Simulation summary

We ran r²SCAN+rVV10 on B in an interstitial position (B_i) in luzonite-type In0.75Ga0.25As (P-43m, #215) and found that its effective volume of one added boron atom is 23.1 Å³ and its change in total magnetic moment of the cell on adding one B atom is 0.84 μ_B. We ran r2SCAN on ZnNi2O4(110) surface (I41/a, #88) and found that its surface formation energy is 1.21 J m-2. We ran PBEsol on La3Pd4 (R-3) and found that its formation energy from the elements is -0.78 eV atom⁻¹. We ran r2SCAN on Gd2ReO5 (P4/n, #85) and found that its G-modulus is 67 GPa and its E-modulus is 175 GPa. When the (320) surface of ZnBeO2 (Pna21) is calculated with r2SCAN, the surface formation energy is 1.28 J m-2. We ran r2SCAN on Y2Ir5B4 (Fmmm) and found that its K0 is 232 GPa. We ran r²SCAN+rVV10 on C6H18B10O2 (P-1) and found that its formation energy from the elements is -0.27 eV atom⁻¹. When BaAgTeF (P4/nmm, #129) is calculated with r²SCAN+rVV10, the surface energy γ of the (001) face with its energetically favored termination is 0.66 J m-2. When MgSc2O4 (Fd-3m, #227) is calculated with r2SCAN, the density is 3.55 g/cc, the energy relative to competing phases is 47 meV per atom and the cohesive energy is 6.57 eV atom⁻¹. When A15 Nb3Sn (Pm-3n, #223) (elements: metals) is calculated with LDA, the minimum swap energy ΔE_swap over pairs of unlike atoms is 0.52 eV. We ran a fit to the RPA's screening (on r²SCAN's bands) on Ge2As2Se5 (P-3m1, #164) and found that its range-separation parameter μ is 1.25 Å⁻¹. When In5As3Se3 (Pmm2, #25) is calculated with r²SCAN+rVV10, the density is 5.39 g/cc, the energy relative to competing phases is 15 meV per atom and the cohesive energy is 3.26 eV atom⁻¹. We ran r2SCAN on Na2Mg5(PO4)4 (P-1, #2) and found that its G-modulus is 56 GPa and its E-modulus is 138 GPa. We ran r2SCAN on Th2Cu2Tl (Cmmm, #65) and found that its density is 11.33 g/cc, its energy relative to competing phases is -11 meV per atom, its cohesive energy is 4.58 eV atom⁻¹ and its density of states at the Fermi energy is 0.84 per eV per atom. When O vacancy in Pb2Lu2O7 (Fd-3m) is calculated with the study of a defect (r²SCAN, against HSE06's band edges), the ΔHf of the defect at EF = E_VBM + Eg/2 in its most favorable growth limit is 0.42 eV. We ran r2SCAN on orthorhombic perovskite TbScO3 and found that its formation energy from the elements is -3.87 eV atom⁻¹.